Computed values

zinc-blende InP in F-43m, Bi on In's site / G0W0@r2SCAN + r2SCAN+rVV10 relaxation energies (remark: spin-orbit coupling matters here, and is left out; a charge may not be stable; not converged with the cell's size; not checked against measurements) / transition level ε(2+/+) measured from the VBM 0.26 eV
two-atom system of uncharged Mg and Co in free space, lowest electronic state found, head-on collision, by centre-of-mass energy / scalar-relativistic MP2 (remark: not checked against measurements; far from CCSD(T), as second order isn't enough) / closest-approach distance at 1 eV 1.729 angstrom / closest-approach distance at 3 eV 1.656 angstrom / closest-approach distance at 10 eV 1.359 angstrom
unsupported (101) nanosheet comprising 8 cationic layers of orthorhombic Pca21-HfO2, polar axis c, with 2 × (OH⁻ added on the positive face and H⁺ added on the negative face) per 36 Å² cell / r2SCAN on r2SCAN+rVV10 geometries (remark: not checked against measurements; includes the effect of the field from its faces' net charge) / surface excess energy per unit area relative to the parent crystal and gaseous H2O at 0 K, averaged over both sides 1.102 J/m2 / ΔE vs. bulk m-phase (P21/c) and free H2O at 0 K 374.7 meV per cation / H2O adsorption energy per pair of charges placed on the faces, relative to the clean slab (negative if exothermic) -2.262 eV
3R-MoS2, F_{S}, on the 3a site with 3 Mo neighbours at a mean 2.40 Å / r2SCAN+rVV10 with HSE06 band edges (remark: such peaks were too low in GaN; this method missed its lab check on levels) / peak emission energy Eem for electron capture at charge +1 (if radiative) 0.50 eV